| crystal | symmetry | system | functional | remark | work function Φ [eV] |
|---|---|---|---|---|---|
| Ca5Zn4Ge | - | (110) film, about 10 Å thick (on the ordered crystal's own axes), with Mg for the outermost Ca | HSE06 | - | 3.64 |
| Cu-In-Sn compound CuInSn | P42/mmc | (101) face, 7.3 Å film | HSE06 | - | 4.14 |
| Ti-Mo-Al compound Ti2MoAl3 | - | (100) thin film, about 8 Å thick (on the ordered crystal's own axes), with Ga for the outermost Al | HSE06 | - | 4.09 |
| YNbSi (yttrium niobium silicide) | I4/mmm | (100) face, 3.9 Å film | vdW-DF2 | - | 2.87 |
| Mn-Ir compound MnIr5 | Cmmm | (010) face, 22.7 Å film | rMS-RPBEl | - | 5.23 |
| FeCo2Al3 | P4/mmm | (110) surface, 6.0 Å film | HSE06 | doubtful | 4.54 |
| Mn2CoZn | - | (110) film, about 8 Å thick, with Ge for the outermost Zn | PBEsol | doubtful | 4.64 |
| Hf3RhAu2Al3 | P-62m | (10-10) surface, 11.5 Å film | vdW-DF-cx | - | 3.33 |
| Fe-Co-Al compound Fe5Co6Al | - | (001) thin film, about 12 Å thick ({110} on the underlying cubic axes) | PBEsol | - | 5.06 |
| Zr2TiN2 (zirconium titanium nitride) | C2/m | (010) face, 4.6 Å film | HISS | - | 3.09 |
| Ti6CO2 | Pnnm | (001) face, 8.9 Å film | HISS | - | 2.89 |
| Ti3Cu4Ge2 (titanium copper germanide) | P-62m | (10-10) face, 15.9 Å film | r2SCAN | - | 3.68 |